Calculated properties

Within SCAN, ullmannite-type IrSbSe (remark: doubtful: it includes the strain energy of another functional's geometry) is found to have a ΔE_f of -0.51 eV per atom.
Within GGA-PBEsol, CuCdAlS3 (Cm, No. 8) is found to have a ΔE_f of -0.74 eV per atom.
AgGaSTe (I2_12_12_1, No. 24) was studied in PET-OMAD-S (machine-learned potential), where its ΔE_f equals -0.34 eV per atom.
Within AM05, La3Ga (I4/mmm) is found to have a ΔE_f of -0.27 eV per atom.
YRh2Sn (I4/mmm) was studied in r2SCAN+rVV10, where its ΔE_f equals -0.85 eV per atom.
Within DFT-LDA, CdInPS (R3m, No. 160) is found to have a ΔE_f of -0.44 eV per atom.
Ti4NiAl (I422, No. 97) was studied in rMS-RPBEl, where its ΔE_f equals -0.18 eV per atom.
WTi2MoC4 (R3m) was studied in HSE (remark: doubtful: it includes the strain energy of another functional's geometry), where its ΔE_f equals -0.46 eV per atom.
ordered Cd0.8Hg0.2S0.4Se0.6 (R3m, No. 160) was studied in vdW-DF2, where its ΔE_f equals -0.54 eV per atom.
PdNiAs (P-62m) was studied in HSE, where its ΔE_f equals -0.45 eV per atom.
Ti4InC2As (P-6m2, No. 187) was studied in PET-OMAD-S (machine-learned potential), where its ΔE_f equals -0.88 eV per atom.
Within DFT-LDA, GaGeO3 (P-31m, No. 162) is found to have a ΔE_f of -1.91 eV per atom.
YScIn2N4 (R-3m) was studied in GGA-PBEsol, where its ΔE_f equals -0.90 eV per atom.
Na2ThAs2 (P-3m1) was studied in TPSS, where its ΔE_f equals -0.89 eV per atom.
ordered Cs0.5Na0.5LiTe (P4mm, No. 99) was studied in GGA-PBEsol, where its ΔE_f equals -1.00 eV per atom.
Within AM05, YZrAg2 (Amm2, No. 38) (remark: doubtful: it includes the strain energy of another functional's geometry) is found to have a ΔE_f of -0.08 eV per atom.